With DFT-HSE06, we obtain for $\mathrm{F_{i}}$-$\mathrm{Cd_{Ga}}$ in GaN (charge -1, spin 1/2, about C1 symmetry, nucleus: Ga with 4 N at 1.94 to 1.96 Å, 1.96 Å from the atom with the most spin) a quadrupole coupling eQVzz/h of ⁶⁹Ga of 16.5 MHz, a field-gradient asymmetry η of 0.82, a net spin on the atom (in its Voronoi cell) of -0.007 electrons, a net s spin on the atom (in its PAW sphere) of -0.005 electrons, a net p spin on the atom (in its PAW sphere) of -0.011 electrons and a net d spin on the atom (in its PAW sphere) of 0.006 electrons.
Calculations on a substitutional vanadium impurity at the gallium site in β-Ga$_{2}$O$_{3}$ (C2/m) (charge 0, spin 1, on the Ga site with 6 O at a mean 2.00 Å, about Cs symmetry, nucleus: Ga with 4 O at 1.83 to 1.86 Å, 3.33 Å from the atom with the most spin, mean of 2 alike) with DFT-HSE06 yield a quadrupole coupling eQVzz/h of ⁶⁹Ga of 14.9 MHz, a field-gradient asymmetry η of 0.84, a net spin on the atom (in its Voronoi cell) of 0.003 electrons, a net s spin on the atom (in its PAW sphere) of 0.002 electrons and a net p spin on the atom (in its PAW sphere) of 0.002 electrons.